Bi4Sb2Se4Te5 [Cm], 2D slab, 1 layer
functional: r²SCAN+rVV10
theoretical minimum direct energy gap: 1.182 eV

SnGe4Si [I-4m2], (100) surface, 6.1 Å film, hydrogen-capped
functional: LAK
theoretical minimum direct energy gap: 1.548 eV

BaSe2Zn [Pnma]
functional: vdW-DF3-opt1
theoretical minimum direct energy gap: 1.948 eV

SrBiO3, (11-20) film, about 12 Å thick (on the ordered crystal's own axes)
functional: HISS
theoretical minimum direct energy gap: 2.633 eV

ordered InTe0.5Se0.5 [Cm], 2D slab, 2 layers
functional: HISS
theoretical minimum direct energy gap: 2.302 eV
hole effective mass (harmonic mean over directions): 2.249 mₑ

(100) CuIrS2 surface [P2/m], 11.8 Å film
functional: DFT (PBEsol)
theoretical minimum direct energy gap: 0.448 eV

Ga2HgSe2, (010) slab, about 9 Å thick ({11-20} on the underlying hexagonal axes), with S for the outermost Se
functional: hybrid DFT (HSE06)
theoretical minimum direct energy gap: 1.565 eV

(010) BaBi2O6 surface [Fddd], 4.0 Å film
functional: DFT (PBEsol)
theoretical minimum direct energy gap: 1.478 eV
observed: bulk BaBi2O6 (P-31m): optical gap 1.93 eV (diffuse reflectance)